Task: estimate the GGA-PBEsol result for a sheet of NaC12 (remark: doubtful).
Answer: work function Φ 3.31 eV